Compound	Case	Functional	Length of the new Zn-O bond in the product [Å]
bixbyite In2O3(111) with a bridging hydroxyl coverage of 3.4 OH/nm²	reaction O-ZnCl* + H2O → O-Zn(OH)* + HCl (co-reactant's ligand exchange; following O-H* + ZnCl2 → O-ZnCl* + HCl; the grafted Zn is bonded to one O and one OH of the surface), lateral cell area of 1.78 nm²	r²SCAN+rVV10	1.79